Crystal  System  Method  Remark  Result
gas-phase reaction SiH2Br2 + HF → SiHFBr2 + H2  -  PBE0-D3(BJ)  not checked against measurements; the barrier from the reactants' complex may be much higher  single-step enthalpy of the transition state relative to separated reactants at 298 K 119.0 kJ mol⁻¹; activation entropy ΔS‡ at 298 K and 1 bar, elementary step, referenced to the isolated reactants -130 J/(mol K)
SiHI3* dissociation to SiHI2* + I* over the Ru/Si-terminated CsCl-type RuSi(110) slab  -  harmonic transition-state theory on RPBE//rev-vdW-DF2  it probably has a faster way to split; DFT didn't follow the whole path  log10 kb (s⁻¹ per site, unit coverages) at 300 °C -4.3; log10 of the reactive sticking probability at 300 °C -9.6
gas-phase reaction Pd(MeCp)(allyl) → Pd(MeCp) + allyl  -  ωB97M-V//PBE0-D3(BJ)  not checked against measurements; unsure, as CCSD(T) disagrees  bond dissociation enthalpy, ΔH_298 279.7 kJ mol⁻¹; G(products) − G(reactants) at 298 K and 1 bar 218 kJ mol⁻¹; G(products) − G(reactants) at 500 K and 1 bar 176 kJ mol⁻¹; G(products) − G(reactants) at 700 K and 1 bar 135 kJ mol⁻¹
CHCHCHCHCHC* dissociation into CHCHCCHCHC* and H* on the Si-terminated C49-TiSi2(021) surface (a < c < b)  -  rev-vdW-DF2  not checked against measurements; the surface itself rearranges  reaction energy E_rxn, non-interacting separate adsorbates -0.63 eV
Al/Sc-terminated Al3Sc(111) with adsorbed Al(CH3)Br2  -  detailed balance with unit sticking on r2SCAN+rVV10//rev-vdW-DF2  the same calculation in rev-vdW-DF2 missed its lab check on binding energies; some starts fell apart, so it may be short-lived  log₁₀ of the desorption rate coefficient in s⁻¹ at 200 °C -3.4; log₁₀ of the desorption rate coefficient in s⁻¹ at 300 °C 0.1; log₁₀ of the desorption rate coefficient in s⁻¹ at 400 °C 2.5
gas-phase dissociative electron attachment e⁻ + Hf(NEtMe)2 → Hf(NEtMe) + NEtMe⁻  -  B2GP-PLYP-D3(BJ)//ωB97X-D3(BJ)  not checked against measurements  Eth (thermochemical, 0 K) 3.38 eV
isolated O⁰–Ti⁰ atom pair  lowest unrestricted SCF solution located  scalar-relativistic Hartree-Fock  unlike r2SCAN's  number of spin-up minus spin-down electrons with the atoms 0.35 Å apart 2; number of spin-up minus spin-down electrons with the atoms 0.4 Å apart 2
aqueous-phase H3PO4 attack cleaving the B–O linkage of a BF2-OSi(OH)3 cluster representing borosilicate glass  explicit solvation by 3 further H2O, 1 mol dm⁻³ etchant, by an associative mechanism  ωB97M-V/SMD//B3LYP-D4  this method missed its lab check; rough, as its top isn't a saddle  activation free energy at 25 °C (largest rise from the reactants or any earlier minimum) 74.9 kJ mol⁻¹; log10 of the pseudo-first-order Eyring rate constant per bond in s⁻¹ at 25 °C and 1 mol/L etchant -0.3; Eyring log(k2/M⁻¹ s⁻¹) per bond at 25 °C and infinite dilution 5.4